{"formula": "Ge₃SiO₈", "sg": "R3̄, #148", "case": "Sb substituting for Ge (SbGe), site fraction 1/6", "xc": "DFT-PBEsol", "substitution energy [eV]": 1.89}
{"formula": "Co₂CuNaO₄", "sg": "P1̄, #2", "xc": "DFT-PBEsol", "remark": "doubtful: it relaxed to a cell whose proportions differ from the given one's by over 8%", "hole mass (harmonic mean over directions) [m_e]": 2.031}
{"formula": "2H-SiC", "sg": "P63mc", "case": "(10-10) surface, 13.4 Å film, hydrogen-capped", "xc": "HSEsol", "ionization potential [eV]": 5.58}
{"formula": "Mo₂NbTi", "sg": "Imm2, #44", "xc": "DFT-r2SCAN", "volume [Å³/atom]": 16.3}
{"formula": "CoMn(112̄0) surface", "sg": "P6̄m2, #187", "case": "4.9 Å slab", "xc": "SevenNet-0 (machine-learned potential)", "surface energy [J/m2]": 2.25}
{"formula": "Ti₂CSi(010) surface", "sg": "Pmc2₁, #26", "case": "4.7 Å slab", "xc": "DFT-r2SCAN", "surface energy [J/m2]": 2.25}
{"formula": "TiO2", "sg": "Pnma", "case": "(001) surface, 9.1 Å film", "xc": "DFT-PBE", "surface energy [J/m2]": 0.73, "observed": "TiO2 (rutile, P42/mnm): mean surface energy = 2.2 J/m² (surface enthalpy)"}
{"formula": "Au₃K₂", "case": "(100) thin film, thickness ≈ 7 Å, Ag substituted for the outermost Au", "xc": "DFT-PBEsol", "mean distance to the nearest neighbour [Å]": 2.936, "height between the outermost atoms [Å]": 5.448, "distance from a replaced site to the nearest atom of the rest of the film [Å]": 2.714}